Computed values

HSE06 gives NiScRhO5 in Cc a largest atomic moment of 1.62 μB and a magnetisation of 0.00 T.
r2SCAN predicts that MnCu in P4/mmm has a density of 7.60 g/cm³, an energy above competing phases of 29 meV/atom, a cohesive energy of 3.62 eV/atom and a states at Fermi level of 0.36 per eV per atom.
r2SCAN predicts that BaSiF6 (barium fluorosilicate) in R-3m has a density of 4.44 g/cm³, an energy above competing phases of -159 meV/atom and a cohesive energy of 5.34 eV/atom. Experimentally, BaSiF6 (R-3m) has a density of 4.29 g/cm³ (294 K).
r2SCAN gives CuWO3 in Cm a net magnetic moment of 0.00 μB per atom.
r2SCAN predicts that RhHfO2(BO3) in P21/c has a density of 7.81 g/cm³, an energy above competing phases of 87 meV/atom and a cohesive energy of 6.46 eV/atom.
r2SCAN gives Y2Sc2ZrP3 in P21/c (remark: the magnetic order is undecided) a largest atomic moment of 0.15 μB, a magnetisation of 0.00 T, a size of the spin polarisation at Fermi level of 0.00 % and a lead of parallel spins over the best other order of -3 meV per magnetic atom.
r2SCAN predicts that Th2Mn2In in Cmmm has a calculated band gap of 0.00 eV.
PBEsol+DMFT at 600 K with a fixed double counting gives MgRu6Si5 in Immm a magnetic ions' share of the states at the poorer edge of the gap by DMFT, taken as 0 if there is no gap or a wide band sets it of 0.00 %.
PBEsol+DMFT at 600 K with a fixed double counting predicts that Mn2AlC in P6_3/mmc (double counting: fixed, bands: pbesol, kelvin: 600) has a magnetic ions' share of the states at the poorer edge of the gap by DMFT, taken as 0 if there is no gap or a wide band sets it of 0.00 %.
r2SCAN predicts that ScNiPt2 in P4/mmm has a net magnetic moment of 0.16 μB per atom.
r2SCAN predicts that SnMo2O6 in P2_1 has a formation energy of -1.96 eV per atom.
r2SCAN+rVV10 gives FeGa2Te5 in R-3m a volume of 26.2 Å³ per atom.
r2SCAN predicts that a MoB2O6(010) slab in Pmn2_1 (remark: perhaps lowered by a distortion) has a surface energy of 0.25 J/m².
r2SCAN predicts that Ga3O4 in C2/c has a net magnetic moment of 0.00 μB per atom.
AFQMC on cohesion (with the RPA's size correction) gives alpha-quartz silica a cohesive energy by AFQMC of 6.47 eV per atom and a share of the cohesive energy that comes from correlation of 29 %. Experimentally, SiO2 (P3221) has a cohesive energy of 446 kcal/mol (quartz, 298 K).
r2SCAN+U gives CuTi2O5 in C2/c a shear modulus of 68 GPa and a Young's modulus of 180 GPa.